Calculated properties

When vacancy-ordered double perovskite Cs2ZrBr6 (space group Fm-3m) is calculated with PET-OMat-S+D3(BJ) (machine-learned potential) (remark: without LO-TO splitting), the highest zone-center phonon is 218 cm-1.
We ran PBEsol on HgGePAs (space group I212121) (remark: without LO-TO splitting) and found that its highest zone-center phonon is 344 cm-1.